{"compound": "Al(CH3)F2 adsorbate on Ru(0001)", "method": "optB88-vdW//rev-vdW-DF2", "remark": "the same calculation in rev-vdW-DF2 missed its lab check; some starts fell apart, so it may be short-lived", "adsorption energy (negative if bound) [eV]": -1.45, "formation energy (against Al(s), CH4(g), HF(g) and H2(g)) [eV]": -3.80}